Simulation summary

Q: What does HISS give for V_O near the interface of orthorhombic HfO2 with its (100) face on amorphous SiO2 (0.7 Å from interface 1, on the orthorhombic HfO2 side) (remark: one site in one model; a lower state of another sort isn't counted; the same calculation in HSE06 missed its lab check)?
A: The Fermi energy, from the orthorhombic HfO2 VBM, at which charge states +2 and +1 are equally stable is 5.06 eV.

Q: What does DFT (r2SCAN) give for interstitial-type H defect near the interface of an orthorhombic HfO2(100) layer on non-crystalline Al2O3 (depth 6.3 Å in o-HfO2 (from interface 2), 1 O neighbours at q = +1, 2 Hf neighbours at q = -1) (remark: one site in one model; a metastable level in HSE06; the H stays a proton, with its electrons on the stack's own atoms; the same calculation in HSE06 missed its lab check)?
A: The Fermi energy, from the orthorhombic HfO2 VBM, at which charge states 0 and -1 are equally stable is 1.65 eV.